First-principles data

Task: estimate the HISS result for Mn substituting for Hf in baddeleyite-type HfO₂ (net spin 5 μB at charge +2 and 4 μB at charge +1) (remark: the spin is unsure; the host itself traps this carrier about as well; this method missed its lab check).
Answer: (+1/+2) CTL above the VBM 0.81 eV and (+1/+2) CTL below the CBM 5.76 eV